* W10Os2C7 (space group R-3m): DFT-r2SCAN formation energy per atom -0.04 eV/atom